Compound  Symmetry  experiment  Functional  Remark  Formation energy [eV/atom]
SnGeSTe  Pm  -  vdW-DF-C09  doubtful: it includes the strain energy of another functional's geometry  -0.34
Mn2YGeSi  I4mm  -  rMS-RPBEl  doubtful: it includes the strain energy of another functional's geometry  -0.57
Sn4Ta2Sc  I4/mmm  -  HSE06  -  0.07
C15 V2Ta  Fd-3m  -  MS-B86bl  -  -0.10
Mn2YLaCSi2  Cm  -  HSE06  -  -0.09
ZrTaCrC  P-6m2  -  r2SCAN  -  -0.04
SnZnCu2O4  P1  -  r2SCAN  -  -1.27
Al2Ag3Co2  C2/m  -  r2SCAN  -  0.05
CdOsF6  R-3  -  SevenNet-0 (machine-learned potential)  -  -1.84
Ga2Y3Mg  P4/mmm  -  r2SCAN  -  -0.50
Pt2Ta2HfS10  C2/m  -  rev-vdW-DF2  -  -0.96
Mn4WTi5  P4/mmm  -  r2SCAN  -  -0.02
Sn2Ag6Ca  P4/mmm  -  rev-vdW-DF2  doubtful: it includes the strain energy of another functional's geometry  -0.13
Zn4BeMgSe6  P3m1  -  LDA  doubtful: it includes the strain energy of another functional's geometry  -0.75
Mo3Ge  P63/mmc  Mo3Ge (Pm-3n): formation enthalpy -21 kJ/mol, or -0.0544 eV/atom  MACE-MPA-0 (machine-learned potential)  -  0.07
Ti5Se6Te4  P-3m1  -  LDA  doubtful: it includes the strain energy of another functional's geometry  -0.95
HfAg2Se3  Cmc21  -  PBEsol  -  -0.52
Mg4GaPb  Imma  -  MACE-MPA-0 (machine-learned potential)  -  -0.07
In3CdZn2Ba6  Immm  -  mBEEF  doubtful: it includes the strain energy of another functional's geometry  -0.38
WSi8  I4/mmm  -  r2SCAN  -  0.53
Cu2RuFeO8  I-4  -  PBEsol  -  -0.65
HgSrBaSi  F-43m  -  r2SCAN+rVV10  doubtful: it includes the strain energy of another functional's geometry  -0.51
KLi2Pb2Cl8  P-1  -  AM05  doubtful: it includes the strain energy of another functional's geometry  -1.39
Tl2TeO4  I4/mmm  -  HSE06  doubtful: it includes the strain energy of another functional's geometry  -0.82
Sr3Al3Ge2NbO14  P321  -  r2SCAN  -  -3.00
RuSrBa2S6  R-3  -  TM  doubtful: it includes the strain energy of another functional's geometry  -1.23
Ta2V2C3  R3m  -  PBEsol  -  -0.51
GaLaSrO4  I4mm  -  RPA@r2SCAN  -  -3.00
MgSr2Br6  C2/m  -  LDA  doubtful: it includes the strain energy of another functional's geometry  -2.20
LuCuAl4Ge2  R-3m  -  N12  doubtful: it includes the strain energy of another functional's geometry  -0.25
NaLiTiF6  P312  -  LDA  -  -3.66
AlTi4  I4/mmm  -  r2SCAN  -  -0.15